## TiTaNbN3 in P3m1
PET-OMat-S (machine-learned potential) results
remark: without LO-TO splitting
highest-frequency Γ mode without LO–TO splitting: 537 cm^-1

## HfTa2NbC4 in R3m
MACE-MPA-0 (machine-learned potential) results
remark: without LO-TO splitting
highest-frequency Γ mode without LO–TO splitting: 688 cm^-1

## CdSiNSb in P3m1
PW91 results
remark: without LO-TO splitting
highest-frequency Γ mode without LO–TO splitting: 827 cm^-1

## LaFeSi in P4/nmm, +1% uniaxial strain along [110]
MACE-MPA-0 (machine-learned potential) results
remark: without LO-TO splitting
highest-frequency Γ mode without LO–TO splitting: 336 cm^-1